First-principles data

We ran PBEsol on r²SCAN geometries on B at an Ta site in a-Ni50Ta50 (mean across local environments, one per site) (remark: the same calculation in r2SCAN missed its lab check; a learned potential made the glass; some hops differ from the host atom's; only 1 site gave a value; sites were chosen for an easy hop of the host's atom) and found that its activation energy of the vacancy hop relative to Ta's own (barrier difference less binding) is 1.04 eV. We ran DFT (r2SCAN) on Li at an Ta site in a-Cu50Ta50 (mean across local environments, one per site) (remark: this method missed its lab check; a learned potential made the glass; some hops end in hardly any well; only 1 site gave a value; sites were chosen for an easy hop of the host's atom) and found that its activation energy of the vacancy hop relative to Ta's own (barrier difference less binding) is -0.92 eV.